Simulation summary

| Crystal | Space group | Case | Theory | Result |
|---|---|---|---|---|
| Hf₃IrAg₂Al₃ | P-62m | 12 GPa | PET-OMat-S (machine-learned potential) | V/N 16.7 Å3/atom |
| Bi₃RuFe₂O₉ | P-3m1 | - | GAM | density of states within about 0.4 eV of the Fermi energy 0.323 states/eV per atom; spin polarisation near the Fermi level -76.88 %; max. atomic spin moment m_s 3.839 μB |
| PbGe₃Se₆ | Pm | +4.5% [100]/[010] shear strain | HSE06 hybrid DFT | density of states within about 0.2 eV of the Fermi energy 0.216 states/eV per atom |
| Ni₇AgIn₄ | Imm2 | - | r2SCAN meta-GGA | density of states within about 0.4 eV of the Fermi energy 0.675 states/eV per atom |
| NiTa₂F₁₂ | P-1 | - | r²SCANh | calculated energy band gap 5.41 eV |
| ScNbInC | P-3m1 | - | r2SCAN meta-GGA | formation enthalpy -0.63 eV atom⁻¹ |
| MgSiAsP | Cc | P1 order with 67% unlike pairs | SevenNet-0 (machine-learned potential) | V/N 22.7 Å3/atom |
| In2AsSb | P1 | - | GGA-PBEsol | energy relative to the Pmc21 ordering 7.321 meV per atom |